Simulation summary

Sc8AlInBi2N4 in Imm2, under biaxial strain of +3% in the (001) plane / r²SCAN / computed E_gap: 0.0 eV
Al4GaNP4 in Imm2, -1% strain applied along the [001] axis / GGA-PBEsol / computed E_gap: 0.5 eV
CrMn2Al5 in I4/mmm / v2-sregTM / computed E_gap: 0.0 eV
LaAu2Li2 in I4/mmm, -1.6% biaxial strain in the (001) plane / AM05 / computed E_gap: 0.0 eV